DFT results

Within PBE+D3(BJ), a sheet of SrH4O3 (Pmc2_1) (thickness 1 layer) is found to have a height between the outermost atoms of 6.623 Å, a lattice constant a of 3.594 Å and a lattice constant b of 6.777 Å.
A neutral vacancy on the selenium sublattice in Zn3SeTe2 (I-4m2) (pure-element reservoirs, 30-atom supercell) was studied in PBEsol+D3(BJ) (remark: doubtful: it includes the strain energy of another functional's geometry), where its defect formation energy equals 3.7 eV.
Within PBE, a copper substitutional on zinc in ordered Mg0.75Zn0.25O (P4/mmm) (1 out of 4) is found to have a substitution energy of 2.0 eV.
Ta2MoN3 (R32) was studied in PBEsol, where its density of states within about 0.4 eV of the Fermi level equals 0.338 states/eV per atom, its shear modulus (Hill average) equals 216.4 GPa, its Young's modulus (Hill average) equals 542.6 GPa, its highest zone-centre vibration of the computed cell equals 575.0 cm⁻¹, its energy of mixing from MoN and TaN in the P-6m2 structure equals -2.395 meV/atom and its Poisson's ratio (Hill average) equals 0.253.